First-principles data

We ran Boltzmann equation in r2SCAN on alpha-O6SrTa2 (temperature: 300) and found that its average κL (r2SCAN, 300 K) is 5.25 W/m·K, its lowest directional κL at 300 K (r2SCAN, phonon BTE) is 3.73 W/m·K, its mean relative phonon linewidth at 300 K (r2SCAN) is 2.0 % and its off-diagonal fraction κOD/κL at 300 K (BTE, r2SCAN) is 10.71 %.
When wurtzite BeO (temperature: 300) is calculated with Boltzmann equation in r2SCAN, the average κL (r2SCAN, 300 K) is 379.4 W/m·K, the lowest directional κL at 300 K (r2SCAN, phonon BTE) is 376.59 W/m·K, the κL anisotropy (max/min) at 300 K from the r²SCAN phonon BTE is 1.01, the r2SCAN Boltzmann-equation mean phonon linewidth relative to frequency at 300 K is 0.18 % and the off-diagonal fraction κOD/κL at 300 K (BTE, r2SCAN) is 0.03 %. As measured, it has a thermal conductivity of 250 W/(m K) (substrate).
When barium bismuth copper telluride (BaBiCuTe3) in Pnma, No. 62 (temperature: 300) is calculated with Boltzmann equation in r2SCAN, the average κL (r2SCAN, 300 K) is 0.65 W/m·K, the lowest directional κL at 300 K (r2SCAN, phonon BTE) is 0.40 W/m·K, the κL anisotropy (max/min) at 300 K from the r²SCAN phonon BTE is 2.64, the r2SCAN Boltzmann-equation mean phonon linewidth relative to frequency at 300 K is 4.83 % and the off-diagonal fraction κOD/κL at 300 K (BTE, r2SCAN) is 26.30 %.
When AlAsGe2Si2 in P3m1, No. 156 (temperature: 300) is calculated with Boltzmann equation in r2SCAN, the average κL (r2SCAN, 300 K) is 81.0 W/m·K, the lowest directional κL at 300 K (r2SCAN, phonon BTE) is 64.23 W/m·K, the κL anisotropy (max/min) at 300 K from the r²SCAN phonon BTE is 1.39, the r2SCAN Boltzmann-equation mean phonon linewidth relative to frequency at 300 K is 0.20 % and the off-diagonal fraction κOD/κL at 300 K (BTE, r2SCAN) is 0.51 %.
When iron gallium nitride (Fe2Ga3N5) in I-4m2, No. 119 (temperature: 300) is calculated with Boltzmann equation in r2SCAN (remark: without scattering by spins), the average κL (r2SCAN, 300 K) is 104.0 W/m·K, the lowest directional κL at 300 K (r2SCAN, phonon BTE) is 82.70 W/m·K and the κL anisotropy (max/min) at 300 K from the r²SCAN phonon BTE is 1.39.
When Al4Si4C7 in R-3m (temperature: 300) is calculated with Boltzmann equation in r2SCAN, the average κL (r2SCAN, 300 K) is 70.13 W/m·K, the lowest directional κL at 300 K (r2SCAN, phonon BTE) is 43.46 W/m·K, the κL anisotropy (max/min) at 300 K from the r²SCAN phonon BTE is 1.92, the mean relative phonon linewidth at 300 K (r2SCAN) is 0.5 % and the off-diagonal fraction κOD/κL at 300 K (BTE, r2SCAN) is 1.00 %.
When calcium platinum oxide (Ca2Pt3O8) in R-3m, No. 166 (temperature: 300) is calculated with Boltzmann equation in r2SCAN, the average κL (r2SCAN, 300 K) is 26.6 W/m·K, the lowest directional κL at 300 K (r2SCAN, phonon BTE) is 15.84 W/m·K, the κL anisotropy (max/min) at 300 K from the r²SCAN phonon BTE is 2.02, the r2SCAN Boltzmann-equation mean phonon linewidth relative to frequency at 300 K is 0.65 % and the off-diagonal fraction κOD/κL at 300 K (BTE, r2SCAN) is 0.99 %.
When AlGeP in P3m1, No. 156 (temperature: 300) is calculated with Boltzmann equation in r2SCAN, the average κL (r2SCAN, 300 K) is 46.0 W/m·K, the lowest directional κL at 300 K (r2SCAN, phonon BTE) is 29.94 W/m·K, the κL anisotropy (max/min) at 300 K from the r²SCAN phonon BTE is 1.81, the r2SCAN Boltzmann-equation mean phonon linewidth relative to frequency at 300 K is 0.35 % and the off-diagonal fraction κOD/κL at 300 K (BTE, r2SCAN) is 0.35 %.